Crystal; Symmetry; System; Theory; Remark; Result
SnThK₂Se₃S; Pm, No. 6; -; DFT-PBEsol; -; bulk modulus 36 GPa
NiCu2Sn; Amm2; on the lattice of AgCu2Sn; PBEsol+DMFT; -; computed band gap 0.00 eV
CuAuIn₄; I422, No. 97; -; DFT-PBEsol; -; density of states within about 0.2 eV of the Fermi level 0.385 states/eV per atom
TiCs₂Br₅I; I4mm, No. 107; ε_biax = +1% in the (110) plane, all other strains zero; DFT-r2SCAN; without LO-TO splitting; highest zone-center phonon 253 cm-1
CuPd₂; I4/mmm, No. 139; -; DFT-r2SCAN; without LO-TO splitting; highest zone-center phonon 220 cm-1
AgLuCs₂Br₆; Fm3̄m, No. 225; -; DFT-HSE06; -; computed band gap 4.28 eV
Ruddlesden–Popper Sr3Ti2O7; I4/mmm; -; DFT-PBEsol; without LO-TO splitting; highest zone-center phonon 681 cm-1
Tl₂RbGd₃S₆; C2/m, No. 12; -; DFT-r2SCAN; -; lowest optical phonon at the zone centre (negative if imaginary) 20.01 cm⁻¹
ordered Sn₀.₅Ge₀.₅O₂; Cmmm, No. 65; biaxially strained by +3% in the (001) plane; PBEsol on HSE06 bands with spin–orbit coupling; -; "electron mobility at 300 K (mean over directions) 381.9 cm²/(V s); electron mobility at 300 K (in the strained plane, on average) 337.6 cm²/(V s); electron mobility at 300 K (normal to the strained plane) 470.6 cm²/(V s)"
Cu₂CaSiSe₄; I4̄2m, No. 121; same cell size and shape as CaCu₂SiS₄; DFT-PBEsol; without LO-TO splitting; highest zone-center phonon 487 cm-1
LaLiNI; R3m, No. 160; -; AM05; -; formation energy -1.33 eV/atom
Pb3SnS4; C2/m; -1.5% biaxial strain in the (001) plane; HSE03; doubtful: the gap is so narrow that the bands may be crossed or inverted; computed band gap 0.09 eV